Calculated properties

Q: What does r²SCAN give for tetragonal Ag2F6Ir in P42/mnm, #136?
A: The Ag-site V_zz is 3.85 ×10²¹ V/m², the EFG asymmetry parameter η at the Ag site is 0.56, the Ir-site V_zz is -44.2 ×10²¹ V/m², the EFG asymmetry parameter η at the Ir site is 0.19, the Ir quadrupolar coupling constant C_Q (absolute value) is 872 MHz and the highest pure quadrupole resonance frequency of iridium is 438 MHz.